{"compound": "W3GeSi5", "space_group": "Cm", "system": "-3% biaxial strain in the (010) plane", "method": "DFT-PBEsol", "atomic volume [A^3/atom]": 13.0}
{"compound": "SiGe", "space_group": "#38", "method": "DFT (LDA)", "atomic volume [A^3/atom]": 20.6}